DFT results

[HSEsol] MgSnO3, film, in (0001) orientation,, thickness t ≈ 10 Å: calculated smallest direct gap = 4.590 eV